Calculated properties

ωB97M-V//r2SCAN+rVV10 predicts that the reaction Al* + F* + SiI4(g) → AlI* + SiFI3(g) at a top Al atom (originally bonded to 3 F and 3 O) on fluorinated α-Al2O3(0001), with 10.2 F per nm² (in a rebuilt form of the surface, 1.37 nm² cell) (remark: not checked against measurements; the surface has many rebuilt forms, and lower ones may exist) has a reaction energy of the ligand's uptake of -0.60 eV. HSE06-D3(BJ)//r2SCAN+rVV10 predicts that the reaction AlBr2* + F* + HBr(g) → AlBr3* + HF(g) at a top Al atom (originally bonded to 6 F) on α-AlF₃(011̄2), six-coordinated site (1.92 nm² cell) (remark: not checked against measurements; a state may be metastable) has a reaction energy of the ligand's uptake of 1.53 eV. RPBE//r2SCAN+rVV10 gives the reaction Zr* + F* + HCOOH(g) → Zr(HCOO)* + HF(g) at a top Zr atom (originally bonded to 6 F; already out on the surface, 6.4 Å from its lattice site) on fluorinated m-ZrO₂(1̄11) with 18.0 F/nm² (in a rebuilt form of the surface, 1.33 nm² cell) (remark: not checked against measurements; includes a rearrangement of the surface; the surface has many rebuilt forms, and lower ones may exist; the surface is metastable, as it has a lower form) a reaction energy of the ligand's uptake of 1.33 eV. rev-vdW-DF2//r2SCAN+rVV10 gives the reaction ZrH* + F* + H2(g) → ZrH2* + HF(g) at a top Zr atom (originally bonded to 6 F) on (1̄11) face of β-ZrF₄ (1.80 nm² cell) (remark: not checked against measurements) a reaction energy of the ligand's uptake of 1.97 eV. HSE06-D3(BJ)//r2SCAN+rVV10 predicts that the reaction GaBr2* + F* + SiBr4(g) → GaBr3* + SiFBr3(g) at a top Ga atom (originally bonded to 5 F) on 5-fold site on the GaF₃(011̄2) surface (2.01 nm² cell) (remark: not checked against measurements; a state may be metastable) has a reaction energy of the ligand's uptake of 0.07 eV. r2SCAN+rVV10 gives the reaction Si(acac)3* + Hacac(g) → Si(acac)4* + H* (on O) at a top Si atom (originally bonded to 4 O) on amorphous SiO2 with 1.4 free OH per nm² (1.45 nm² cell) (remark: not checked against measurements; a state may be metastable; another Si also takes a fifth neighbour, which the equation doesn't show; crowded by its periodic images; one patch of a glass that a learned potential made; the site is in a strained three-membered ring; the surface is metastable, as it has a lower form) a reaction energy of the ligand's uptake of -0.75 eV. HSE06-D3(BJ)//r2SCAN+rVV10 gives the reaction Pb(NMe2)* + F* + HNMe2(g) → Pb(NMe2)2* + HF(g) at a top Pb atom (originally bonded to 7 F) on (111) face of β-PbF₂ (1.35 nm² cell) (remark: not checked against measurements; may include a rearrangement of the surface) a reaction energy of the ligand's uptake of 1.21 eV. rev-vdW-DF2//r2SCAN+rVV10 predicts that the reaction Zr(OCH3)2* + F* + Si(CH3)3(OCH3)(g) → Zr(OCH3)3* + SiF(CH3)3(g) at a top Zr atom (originally bonded to 6 F) on glassy ZrF₄ (1.39 nm² cell) (remark: not checked against measurements; a state may be metastable; one site of one small amorphous model) has a reaction energy of the ligand's uptake of -0.23 eV.